With DD-RSH-CAM, we obtain for Pt in an interstitial position (Pt<sub>i</sub>) in Ga1 In1 O4 Zn1 (R3m, rhombohedral) a nearest-neighbor Pt-O distance (charge state 0) of 1.97 Å.
With r²SCAN, we obtain for K1 O3 Ta1 (Pm-3m, cubic) (cubic perovskite phase, loaded in tension along [100] under uniaxial-stress conditions) (remark: this method missed its lab check; in r2SCAN an instability sets in before the peak) an ideal tensile strength (first maximum of the true stress) of 33.8 GPa and an ideal strength to Young's modulus ratio of 0.077.
Calculations on a surface Zr atom (bonded to 6 O, and to Br of the adsorbate; 1.1 Å below the adsorbate-free surface's top heavy atom) beside intact adsorbed HBr on clean m-ZrO<sub>2</sub>(-111) (adsorbate coverage of 0.75 per nm²) with r²SCAN+rVV10 (remark: at best metastable, as a reacted form is lower) yield a smallest bonded Zr–O distance of 2.04 Å, a longest Zr-O bond distance of 2.26 Å and a Zr(surface)-Br(adsorbate) bond distance of 3.09 Å.
With LAK with a full core hole on r²SCAN geometries, we obtain for an O atom (neighbours Ga at 1.84 Å (which has 4 O), Zn at 1.99 Å (5 O), Zn at 2.05 Å (4 O), Zn at 2.11 Å (4 O)) in amorphous Ga-Zn oxide (Ga:Zn = 1:1) (defect-free, quenched sample 7, 1 eV broadening, energy scale calibrated to ZnO's measured peak) (remark: not checked against measurements; a learned potential made the glass) an O K-edge XANES peak height (absolute cross section, peak 1 of 3) of 1.07 Mb, an oxygen K-edge photoabsorption cross section at peak 2 of 3 of 0.63 Mb and an O K-edge XAS peak height (absolute cross section, 3rd of 3 peaks) of 0.35 Mb.
With HSE06 on r²SCAN geometries, we obtain for an O atom (bonded to 3 Ga; 2.37 Å from the defect) at an O vacancy holding one H (charge -1; as H on metal; the missing O was bonded to 1 In and 3 Ga; nearest metals Ga at 1.4 Å, Ga at 2.0 Å, Ga at 2.3 Å, In at 3.1 Å and Ga at 3.3 Å) in In-Ga-O in the amorphous phase (In:Ga at. ratio 1:2) (remark: such values missed their lab check; a learned potential made the glass; metals trap two of the electrons, and in HSE06 such forms are almost never as stable as charge +1) a NQCC C_Q for ¹⁷O of 5.56 MHz.
With rev-vdW-DF2//r²SCAN+rVV10, we obtain for the etch step (*Ge)3Ge(CH3) + HCl(g) → (*Ge)2GeCl(CH3) + *GeH (HCl breaking the Ge-Ge back bond) on Ge(111):H with one H per top Ge (surface area of 1.25 nm² per cell) (remark: not checked against measurements) an adsorption energy before reaction (negative if bound) of -0.16 eV and a ΔE<sub>rxn</sub> (separated reactants → product) of 0.48 eV.
Calculations on Li-substituted ZnTe (F-43m, 1.56% Li occupancy on the Zn site, 2.8×10²⁰ cm⁻³) (ordered neutral dopants, r2SCAN+rVV10 lattice parameters of the pristine host, spin-orbit coupling neglected) with r²SCAN (remark: not checked against measurements) yield a ΔE<sub>VBM</sub> (doped minus undoped, host cores aligned) of 0.030 eV, a band-unfolding weight of the VBM state of 98 %, a lithium character of the valence band edge of 0.2 %, a doping-induced conduction band edge shift (aligned at the host cores) of 0.035 eV, a retained spectral weight at the conduction band minimum (CBM) of 97 % and a projection of the CBM state onto Li of 0.0 %.
With HSE06, we obtain for C in an interstitial position (C<sub>i</sub>) in ordered ZnSe<sub>0.25</sub>S<sub>0.75</sub> (P-43m, cubic) (alloy with ordered site occupancies) (remark: a lower state may be missing; a charge may not be stable; this method missed its lab check) a maximum stable charge state of 3 e.
Calculations on Si on the B site next to antisite B on the N sublattice (Si<sub>B</sub>–B<sub>N</sub>) in h-BN (P6<sub>3</sub>/mmc, hexagonal) (at the measured lattice, charge 0, spin 1/2, about Cs symmetry, nucleus: N with 3 B at 1.44 to 1.45 Å, 2.92 Å from the atom with the most spin, mean of 2 alike) with HSE06 yield a smallest-magnitude principal value of the ¹⁴N hyperfine tensor of 4.75 MHz, a ¹⁴N principal hyperfine coupling constant (middle by magnitude) of 4.85 MHz, a ¹⁴N HFC tensor principal value of greatest magnitude of 10.2 MHz and a core contribution to A<sub>iso</sub>(¹⁴N) of -1.58 MHz.
With RPBE, we obtain for Ar at the (10-11)[1-210] symmetric tilt grain boundary in hcp Ru (one solute atom per 0.66 nm²) (remark: the same calculation in r2SCAN missed its lab check) an E<sub>seg</sub> at the most favorable segregation site, relative to a substitutional site in bulk Ru (negative if bound) of -0.86 eV.
Calculations on an O atom (bonded to 4 In; to 3 In without the defect; 2.33 Å from the defect) at an O vacancy with one H 3.7 Å away (charge -1; as H on metal; the missing O was bonded to 3 In; the metals nearest to the vacant site are In at 1.9 Å, In at 2.0 Å, In at 2.4 Å, In at 2.7 Å and Zn at 4.0 Å) in In-Zn-O in the amorphous phase (In:Zn at. ratio 5:1) with r²SCAN (remark: such values missed their lab check; a learned potential made the glass; the structure isn't a minimum in HSE06; it may ionize in a larger cell; metals trap two of the electrons, and in HSE06 such forms are almost never as stable as charge +1; the sign means little, as η is near 1) yield a NQCC C_Q for ¹⁷O of 2.63 MHz and a η (EFG) of 0.91.
With r²SCAN+rVV10, we obtain for the band of the rock of CH3 bonded to C (mixed with the C-C stretch of CH3 bonded to C; the 2nd highest in wavenumber of 3 such; one mode per cell) at the reacting site before the step Et* + H* → C2H6 (earlier: C2H6 dissociates at a bond to H) on bare Rh(111) (1.0 nm² cell) (remark: not checked against measurements) an integrated IR absorption intensity per cell, polarised along the surface normal of 1.0 km/mol.
With G0W0 from r²SCAN + r²SCAN relaxation energies, we obtain for a Bi substitutional on Al in alpha-AlF3 (R-3c, no. 167) (remark: spin-orbit coupling matters here, and is left out; an unsure finite-size correction; the carriers may be the host's own; a charge may not be stable; the host's gap may be too narrow; not converged with the cell's size; not checked against measurements) a (2+/+) CTL above the VBM of 2.89 eV.
With HSE06 at r²SCAN's lattice, we obtain for W on the In site next to N on the O site (W<sub>In</sub>–N<sub>O</sub>) in bixbyite In<sub>2</sub>O<sub>3</sub> (Ia-3, cubic) (charge +2, C1 symmetry, local vibrational mode: the 3rd highest of 6, mostly of atoms other than the defect's N) (remark: its lab check passed, but had no case like this; may lie within the host's longitudinal optical band) a mode frequency (harmonic) of 653 1/cm.
With r²SCAN on r²SCAN+rVV10 geometries, we obtain for a surface Si atom (bonded to 4 Si, and to O of the adsorbate; level with the adsorbate-free surface's top heavy atom) beside intact adsorbed MeOH on bare Si(111), with adatoms and rest atoms (2×2) (adsorbate coverage of 0.65 per nm²) (remark: the real surface's full reconstruction is left out) a ground-state QTAIM charge of Si of 0.25 e and a final-state partial charge on Si from Bader analysis, including the charge of the core hole of -0.48 e.
Calculations on the reaction Ni(cyclo[C(CHCH3)CHCHCHCH])* → Ni* + cyclo[C(CHCH3)CHCHCHCH]* on Ni-terminated δ-Ni2Si(100) (axes b < a < c) precovered with 15.3 Si per nm² (in-plane cell area 1.05 nm²) with harmonic transition-state theory on optB88-vdW//rev-vdW-DF2 (remark: the same calculation in rev-vdW-DF2 missed its lab check on clean surfaces' barriers; the saddle has no imaginary mode on a rigid slab; DFT didn't follow the whole path; the saddle is mainly another motion than the bond's breaking) yield a decadic logarithm of the forward rate coefficient in s⁻¹ at 200 °C of 3.9, a decadic logarithm of the forward rate coefficient in s⁻¹ at 300 °C of 5.4, a decadic logarithm of the forward rate coefficient in s⁻¹ at 400 °C of 6.5 and a log10 k<sub>b</sub> (s⁻¹ per site, unit coverages) at 300 °C of 6.7.